First-principles data

When PdCs2O2 (space group Immm) is calculated with PBEsol, the mean electron effective mass is 1.12 m_e.
When Zn2HgCdS4 (space group I-42m) is calculated with r2SCAN, the mean electron effective mass is 0.15 m_e.
When Au2TlKI4 (space group I222) (ε_biax = -3.6% in the (010) plane, all other strains zero) is calculated with r2SCAN (remark: doubtful), the mean electron effective mass is 0.92 m_e.
When CH8N4O4S (space group P-1) (at 0.5 GPa) is calculated with rVV10 (remark: doubtful), the mean electron effective mass is 5.88 m_e.
We ran PBEsol on strontium zirconate (SrZrO3) (space group Cmcm) and found that its mean electron effective mass is 0.60 m_e.
We ran LDA on ordered InSe0.5S0.5 (space group P-6m2) (+1% biaxial strain parallel to (0001)) (remark: doubtful: the gap is so narrow that the bands may be inverted) and found that its mean electron effective mass is 0.07 m_e.
We ran PBEsol on Ba2Mg2Sb3 (space group C2/m) (-0.5% uniaxial strain along [001]) (remark: doubtful: the gap is so narrow that the bands may be inverted) and found that its mean electron effective mass is 0.37 m_e.
When Pb5Mg2S5Se2 (space group Cm) (under uniaxial strain of -2% in the [010] direction) is calculated with PBEsol (remark: doubtful: the gap is so narrow that the bands may be inverted), the mean electron effective mass is 0.23 m_e.